{"formula": "ordered In₀.₂₅Ga₀.₇₅As₀.₅Sb₀.₅", "sg": "Fmm2, #42", "xc": "DFT (PBE)", "modulus of rigidity (Hill average) [GPa]": 29.47, "VRH Young's modulus [GPa]": 73.53, "highest zone-center phonon frequency of the computed cell [cm^-1]": 227.7, "energy of mixing ΔE_mix (reference states: In₂AsSb and Ga₂AsSb, both in space group P4̄m2) [meV per atom]": 8.584, "Poisson's ratio (Voigt–Reuss–Hill average)": 0.248, "hardness (Vickers, empirical estimate) [GPa]": 4.450}
{"formula": "α-cristobalite SiO2", "sg": "P41212", "case": "(100) surface, 7.6 Å film", "xc": "DFT (PBEsol)", "mean nearest-neighbour (NN) spacing [angstrom]": 1.633, "film thickness measured between the outermost atomic centers [angstrom]": 4.602, "minimum nearest-neighbour distance [angstrom]": 1.627}